DFT-r2SCAN run on orthorhombic CdPt2Sr2 (space group Immm) finished: Drude plasma frequency = 4.66 eV, RMS Fermi velocity = 6.82 ×10⁵ m/s, product of resistivity and mean free path = 16.3 ×10⁻¹⁶ Ω m², lowest Drude plasma frequency = 3.71 eV, ω_p,max = 5.11 eV, electrical resistivity times electron mean free path (ρ·λ) for transport along the best axis = 13.4 ×10⁻¹⁶ Ω m²
DFT-r2SCAN run on monoclinic Ni8Si2Sb (space group C2/m) finished: Drude plasma frequency = 3.49 eV, RMS Fermi velocity = 2.82 ×10⁵ m/s, product of resistivity and mean free path = 12.2 ×10⁻¹⁶ Ω m², lowest Drude plasma frequency = 2.78 eV, ω_p,max = 4.31 eV, electrical resistivity times electron mean free path (ρ·λ) for transport along the best axis = 8.12 ×10⁻¹⁶ Ω m²
DFT-r2SCAN run on orthorhombic RuNi5Cr2 (space group Immm) finished: Drude plasma frequency = 4.11 eV, RMS Fermi velocity = 2.77 ×10⁵ m/s, product of resistivity and mean free path = 9.09 ×10⁻¹⁶ Ω m², lowest Drude plasma frequency = 4.01 eV, ω_p,max = 4.17 eV, electrical resistivity times electron mean free path (ρ·λ) for transport along the best axis = 8.85 ×10⁻¹⁶ Ω m²
DFT-r2SCAN run on monoclinic Cu2Pt3Pd4 (space group C2/m) finished: Drude plasma frequency = 4.31 eV, RMS Fermi velocity = 3.10 ×10⁵ m/s, product of resistivity and mean free path = 10.3 ×10⁻¹⁶ Ω m², lowest Drude plasma frequency = 3.55 eV, ω_p,max = 4.67 eV, electrical resistivity times electron mean free path (ρ·λ) for transport along the best axis = 8.82 ×10⁻¹⁶ Ω m²
r2SCAN+rVV10 run on Y4AuAsTe2 (space group P2/m) finished: Drude plasma frequency = 2.55 eV, RMS Fermi velocity = 3.26 ×10⁵ m/s, product of resistivity and mean free path = 26.5 ×10⁻¹⁶ Ω m², lowest Drude plasma frequency = 2.45 eV, ω_p,max = 2.72 eV, electrical resistivity times electron mean free path (ρ·λ) for transport along the best axis = 23.3 ×10⁻¹⁶ Ω m²
DFT-r2SCAN run on SrYPd2In4 (space group Amm2) finished: Drude plasma frequency = 3.95 eV, RMS Fermi velocity = 5.34 ×10⁵ m/s, product of resistivity and mean free path = 18.2 ×10⁻¹⁶ Ω m², lowest Drude plasma frequency = 3.76 eV, ω_p,max = 4.20 eV, electrical resistivity times electron mean free path (ρ·λ) for transport along the best axis = 16.5 ×10⁻¹⁶ Ω m²
DFT-r2SCAN run on monoclinic InAu6Cu2 (space group C2/m) finished: Drude plasma frequency = 7.34 eV, RMS Fermi velocity = 11.6 ×10⁵ m/s, product of resistivity and mean free path = 10.9 ×10⁻¹⁶ Ω m², lowest Drude plasma frequency = 6.77 eV, ω_p,max = 8.05 eV, electrical resistivity times electron mean free path (ρ·λ) for transport along the best axis = 9.08 ×10⁻¹⁶ Ω m²
DFT-r2SCAN run on monoclinic InRhMg3 (space group C2/m) finished: Drude plasma frequency = 4.14 eV, RMS Fermi velocity = 5.59 ×10⁵ m/s, product of resistivity and mean free path = 17.3 ×10⁻¹⁶ Ω m², lowest Drude plasma frequency = 3.50 eV, ω_p,max = 4.65 eV, electrical resistivity times electron mean free path (ρ·λ) for transport along the best axis = 13.9 ×10⁻¹⁶ Ω m²